Calculated properties

We ran r2SCAN on SrCdHf2O6 [R3] and found that its crystallographic density D_x is 8.19 g/cm^3, its energy above the convex hull of competing phases is 35 meV/atom and its crystal binding energy relative to isolated atoms is 6.45 eV/atom.
We ran r2SCAN on K2SiSe3 [C2/m] and found that its crystallographic density D_x is 3.05 g/cm^3 and its crystal binding energy relative to isolated atoms is 3.46 eV/atom.
When ReGdO4I2 [C222_1, orthorhombic] is calculated with r2SCAN, the total magnetic moment per atom is 0.00 μB/atom.
We ran r2SCAN on MnNaN2 [I-42d, tetragonal] and found that its crystallographic density D_x is 3.45 g/cm^3, its crystal binding energy relative to isolated atoms is 3.77 eV/atom and its DOS at E_F is 0.27 per eV per atom.
When FeK2O3 [C2/c, monoclinic] is calculated with r2SCAN+U, the calculated E_g (direct) is 1.43 eV.
We ran r2SCAN on the (110) surface of ScNi [Pm-3m] (no spin) and found that its work function Φ is 3.59 eV.
We ran rev-vdW-DF2 on PdICl [P2_12_12, orthorhombic] and found that its ΔE_f is -0.38 eV/atom.
We ran HSE06 on vacancy-ordered double perovskite PdCs2Br6 and found that its calculated E_g (direct) is 1.53 eV.